Within DFT-r2SCAN, the (101) face of L10 NiPt is found to have an E$_{vac}$ − E$_{F}$ of 4.99 eV.
Within r2SCAN+U, with faces that a learned potential relaxed and DFT didn't, double perovskite Ho$_{2}$NiMnO$_{6}$ is found to have a 5 nm particle formation energy from slabs optimized with a machine learning potential rather than DFT of -2.762 eV/atom.
rock-salt titanium carbide was studied in DFT-r2SCAN, where its density equals 4.91 g/cm³, its energy above the convex hull of competing phases equals -48 meV per atom, its E$_{coh}$ equals 7.13 eV/atom and its N(E$_{F}$) equals 0.12 per eV per atom. In experiments on TiC (Fm-3m), the density is 4.93 g/cm³ (fcc) and the cohesive energy is 328 kcal/mol, or 7.11 eV per atom.
Within DFT-r2SCAN, orthorhombic NbFeAl (Amm2) is found to have a formation enthalpy of -0.31 eV/atom.
Within r2SCAN+U, orthorhombic Pb$_{3}$ZrTi$_{2}$O$_{9}$ (Pmm2) is found to have a formation enthalpy of -2.62 eV/atom.
Within r2SCAN+rVV10, ZrTiAl (P63/mmc) is found to have a formation enthalpy of -0.36 eV/atom.
spinel nickel germanate (gap: HSE06, wavelength: 589, thickness: 500) was studied in r2SCAN with independent particles and HSE06's gap, where its absorption coefficient at 589 nm equals 0.00 per μm, its photovoltaic efficiency limit for an absorber thickness of 500 nm equals 0.0 %, its high-frequency dielectric constant ε$_{∞}$ in the independent-particle approximation equals 4.16 and its Abbe value equals 27.0.
The (10-10) surface of Ti2Ta3Mo4 (P-3m1) was studied in DFT-r2SCAN, where its surface formation energy equals 2.86 J/m^2.
Within DFT-HSE06, brookite TiO2 (Pbca) is found to have a net magnetic moment μ of 0.00 μB/atom.
hexagonal Lu$_{5}$Si$_{3}$C (P6$_{3}$/mcm) was studied in DFT-r2SCAN, where its density equals 8.94 g/cm³, its energy above the convex hull of competing phases equals 29 meV per atom, its E$_{coh}$ equals 5.53 eV/atom and its N(E$_{F}$) equals 0.59 per eV per atom.
Th2AuZn3 (Fmmm) was studied in DFT-r2SCAN, where its V/N equals 21.7 Å^3/atom.
tetragonal Mg$_{2}$FeF$_{6}$ (P4$_{2}$/mnm) was studied in r2SCAN+U, where its G-modulus equals 46 GPa and its elastic modulus equals 120 GPa.